Simulation summary

| compound | case | theory | remark | result |
|---|---|---|---|---|
| amorphous In-Ga-Zn oxide (In:Ga:Zn = 2:1:1) | In atom (bonded to 6 O; 3.55 Å from the defect) at an O vacancy (charge +2; the missing O was bonded to 1 In and 2 Ga; nearest metals Ga at 2.3 Å, In at 2.5 Å, Ga at 2.6 Å, In at 3.1 Å and In at 3.6 Å) | DFT-r2SCAN | such values missed their lab check, which had only other elements; a learned potential made the glass | ¹¹⁵In C_Q -225 MHz; EFG tensor asymmetry 0.59 |
| gas-phase dissociative electron attachment e⁻ + CuMe → Cu + CH3⁻ | - | PBE0-D3(BJ)//ωB97X-D3(BJ) | not checked against measurements | thermochemical threshold at 0 K 2.37 eV |